Crystal; Case; Functional; Remark; Most stable defect charge state with the Fermi energy at the amorphous ZrO₂ valence-band edge [e]; q at EF = E_CBM of amorphous ZrO₂ [e]
an O vacancy near the interface of amorphous ZrO2 on amorphous SiO2; 4.7 Å into the amorphous ZrO2 from interface 2, at a site bonded to 2 Zr; r2SCAN; "one site in one model; shallow levels aren't counted; includes a wider rearrangement of the stack; a lower structure may be missing"; 2; 0.00